First-principles data

gallium phosphide (No. 216), P knock-on, single 15.7 eV recoil along [1 0.08 0.09] in a 144-atom cell at 0 K, 4-fold Ga coordination, launched 55° from the vector to a bonded neighbour, initial line of flight passing 1.4 Å from the Ga atom 4.3 Å ahead by r²SCAN molecular dynamics -> instantaneous KE of the primary recoil (t = 435.12 fs) 0.13 eV, instantaneous KE of the primary recoil (t = 654.26 fs) 0.44 eV
gallium nitride (No. 186), N knock-on, hexagonal wurtzite lattice, struck atom bound to 4 gallium atoms, cell of 192 atoms at 0 K, knocked towards one of them at roughly 3° to the bond line, 3° from heading straight for a bonded atom and 71° from the hexagonal axis, initial line of flight missing the gallium atom 1.9 Å ahead by 0.1 Å, a single recoil of 29.7 eV by r²SCAN molecular dynamics -> instantaneous KE of the primary recoil (t = 2.78 fs) 23.32 eV, instantaneous KE of the primary recoil (t = 3.92 fs) 14.03 eV, instantaneous KE of the primary recoil (t = 5.14 fs) 2.95 eV, instantaneous KE of the primary recoil (t = 8.18 fs) 9.74 eV, instantaneous KE of the primary recoil (t = 11.39 fs) 15.64 eV, instantaneous KE of the primary recoil (t = 17.54 fs) 13.47 eV
Si2N2O, recoiling Si atom, sinoite structure, axes c < b < a, bonded to 3 N and 1 O, 200-atom cell at 0 K, kicked about 3° off the line of one of its bonds, towards that neighbour, 3° from pointing at a bonded neighbour, 97° from the c axis, on a line that passes 0.1 Å from the O atom 1.6 Å ahead, one trajectory after a recoil of 32.6 eV by r²SCAN molecular dynamics -> instantaneous KE of the primary recoil (t = 37.39 fs) 0.93 eV, instantaneous KE of the primary recoil (t = 56.9 fs) 0.30 eV, instantaneous KE of the primary recoil (t = 82 fs) 0.80 eV, instantaneous KE of the primary recoil (t = 123.86 fs) 0.04 eV, instantaneous KE of the primary recoil (t = 184.96 fs) 0.08 eV, instantaneous KE of the primary recoil (t = 276.7 fs) 0.01 eV
InGaZnO4, recoiling O atom, layered, Ga/Zn-ordered structure, axes b < a < c, bonded to 1 Ga and 3 In, 182-atom cell at 0 K, kicked along [-1 0.49 -0.37], 60° from pointing at a bonded neighbour, on a line that passes 0.8 Å from the Zn atom 3.7 Å ahead, one trajectory after a recoil of 20.6 eV by r²SCAN molecular dynamics (remark: may be off, as a trajectory didn't conserve energy well) -> instantaneous KE of the primary recoil (t = 28.47 fs) 4.59 eV, instantaneous KE of the primary recoil (t = 41.26 fs) 1.15 eV, instantaneous KE of the primary recoil (t = 63.08 fs) 0.75 eV, instantaneous KE of the primary recoil (t = 92.71 fs) 0.09 eV, instantaneous KE of the primary recoil (t = 139.7 fs) 0.15 eV, instantaneous KE of the primary recoil (t = 209.96 fs) 0.00 eV